Calculated properties

Q: What does r²SCAN give for a C-on-P substitution (CP) (next to 3 Al and 1 Ga) in Ga₅Al₃N₆P₂ (space group Cm) (1 out of 4)?
A: The substitution energy E_sub is 0.19 eV.

Task: estimate the r²SCAN result for a (100) slab of anti-ThCr2Si2-type Gd₂BiO₂ (slab thickness = 5.8 Å).
Answer: DOS within ~0.2 eV of EF 0.174 states/eV per atom and largest on-site spin moment 6.922 μ_B

Task: estimate the PBEsol result for a slab cut parallel to the (001) plane of NiHfAs₂ (roughly 13 angstroms thick, using the ordered phase's crystallographic axes).
Answer: computed bandgap 0.00 eV

Task: estimate the HSE06+D3(BJ) result for a 2D form of PdSnSe₄ (space group P2/m) (2L).
Answer: EA 5.03 eV

Task: estimate the LDA result for a (110) slab of TiAuZn₂ (space group F-43m) (slab thickness = 6.6 Å).
Answer: DOS within ~0.2 eV of EF 0.782 states/eV per atom

Q: What does r²SCAN+SOC give for a Se-on-Bi substitution (SeBi) (site 2 of 2) in rhombohedral BaBiO₃ (space group R-3) (1 out of 6) (remark: doubtful: it includes the strain energy of another functional's geometry)?
A: The substitution energy E_sub is 0.74 eV.

Task: estimate the vdW-DF2 result for the (10-10) surface of Y2RhGa3 (space group P63/mmc) (14.2 Å film) (remark: doubtful: it includes the strain energy of another functional's geometry).
Answer: surface energy γ 0.71 J/m2

Q: What does TM give for a neutral Ca-on-La antisite defect (CaLa) in Ca₂LaAlN (space group P4/mmm) (30 atoms/cell)?
A: The DOS within ~0.4 eV of EF is 0.759 states/eV per atom.

Q: What does HSE06 give for a Ta-on-W substitution (TaW) in WAlO₄ (space group Cmmm) (1 out of 4) (remark: doubtful: the cell's symmetry or starting geometry may have kept it from a lower structure)?
A: The DOS within ~0.4 eV of EF is 0.111 states/eV per atom.

Task: estimate the HSE03 result for a (0001) slab of TiMo₂ (space group P-3m1) (slab thickness = 8.3 Å).
Answer: computed bandgap 0.00 eV

Task: estimate the HSE06 result for a P-on-As substitution (PAs) in Sc₅Co₂As (space group Fmmm) (1 out of 4).
Answer: substitution energy E_sub -0.02 eV

Q: What does HSE06 give for the (010) surface of ZrVS4 (space group Pc) (6.0 Å film)?
A: The total magnetic moment per atom is 0.17 μ_B/atom.

Q: What does rMS-RPBEl give for a Ga-on-Pb substitution (GaPb) in PbCdSn₂Te₄ (space group P2/m) (1 out of 4) (remark: doubtful: it includes the strain energy of another functional's geometry)?
A: The substitution energy E_sub is 0.54 eV.

Task: estimate the PBEsol result for a slab cut parallel to the (101) plane of PtTe (approximately 14 Å thick, with Se on the outermost Te sites).
Answer: IP 5.13 eV

Q: What does N12 give for Sb substituting for Se (next to 1 In) in YInSe3 (space group P3m1) (1 in 27)?
A: The net spin magnetic moment per cell is 0.997 μ_B and the largest on-site spin moment is 0.218 μ_B.

Q: What does r²SCAN give for a neutral In vacancy (VIn) (4-fold site) in In₂CuAu₃Sn₃ (space group P3m1) (36 atoms/cell)?
A: The mean radial shift ⟨Δr⟩ of the defect's first neighbours (negative if inward) is 0.012 Å and the maximum host-atom displacement is 0.146 Å.

Q: What does r²SCAN+SOC give for a Ga-on-B substitution (GaB) in PdNi₂B (space group Cmcm) (1 out of 6)?
A: The DOS within ~0.4 eV of EF is 0.729 states/eV per atom.

Task: estimate the PBEsol result for a Li-on-Nb substitution (LiNb) in A15 Nb₃Te (1 out of 24).
Answer: DOS within ~0.4 eV of EF 0.553 states/eV per atom

Task: estimate the PBEsol result for a slab cut parallel to the (001) plane of Pt₄NiCu₄ (roughly 7 angstroms thick, using the ordered phase's crystallographic axes).
Answer: lattice parameter a 8.014 Å, average nearest-neighbor distance 2.551 Å and separation of the outermost nuclei along the surface normal 5.420 Å

Task: estimate the PBEsol+SOC result for an Y-on-Mg substitution (YMg) in ilmenite-type MgSiO₃ (1 out of 8).
Answer: computed largest energy gap near the Fermi level 5.700 eV and computed highest occupied to lowest unoccupied eigenvalue gap 0.000 eV
In the lab, undoped MgSiO3 (enstatite, Pbca) shows a band gap of 8.8 eV (300 K, normal-incidence specular reflectance).

Task: estimate the r²SCAN result for a (100) slab of BaAl₂Te₄ (space group P4/nbm) (slab thickness = 12.7 Å).
Answer: IP 5.71 eV

Q: What does HSE12 give for a (101) film of TiHg (about 14 Å thick, with Ag for the outermost Hg) (remark: doubtful)?
A: The E_vac − EF is 4.01 eV.

Task: estimate the HSE06 result for a neutral Mo vacancy (VMo) in W₂Mo₂GeSi₇ (space group Cm) (36-site supercell, all Δμ = 0 relative to the elemental phases) (remark: doubtful: it includes the strain energy of another functional's geometry).
Answer: ΔEf 3.91 eV

Task: estimate the LDA result for a neutral C interstitial in LaRhPdSbAs (space group P4/nmm) (30-atom cell).
Answer: DOS within ~0.4 eV of EF 0.461 states/eV per atom

Task: estimate the SevenNet-0 (machine-learned potential) result for Fe₆BGe₂ (space group P-62m).
Answer: single-crystal elastic constant C44 75.63 GPa, VRH Poisson's ratio 0.352, longitudinal wave velocity of the polycrystalline aggregate 5.426 km/s, S-wave velocity of the polycrystalline material 2.591 km/s and θD from the mean sound velocity 388.0 K

Task: estimate the HISS result for CaLa3Ti4O12 (space group Pm).
Answer: DOS within ~0.4 eV of EF 0.277 states/eV per atom

Task: estimate the r²SCAN+D3(BJ)+SOC result for a Sr-on-Ba substitution (SrBa) (12-fold site) in Ba₄Sc₃O₁₀ (space group I4/mmm) (1 out of 8).
Answer: DOS within ~0.4 eV of EF 0.959 states/eV per atom

Task: estimate the LDA result for Ti₂MoC₂Si (space group P6₃mc).
Answer: DOS within ~0.4 eV of EF 0.373 states/eV per atom

Q: What does LDA give for a Bi-on-Ta substitution (BiTa) in 2H-TaS₂ (dopant: Bi, 25%)?
A: The DOS within ~0.4 eV of EF is 0.666 states/eV per atom.

Task: estimate the r²SCAN result for SrCaZn2Sn2 (space group P3m1) (remark: doubtful: it relaxed to a cell whose proportions differ from the given one's by over 8%).
Answer: E_f -0.59 eV per atom

Q: What does HSE06 give for K₃YCl₆ (space group R-3)?
A: The E_f is -2.28 eV per atom.

Task: estimate the HSE06 result for a neutral Hf vacancy in Hf2RuAl3 (space group R-3m) (24-atom cell).
Answer: DOS within ~0.4 eV of EF 0.492 states/eV per atom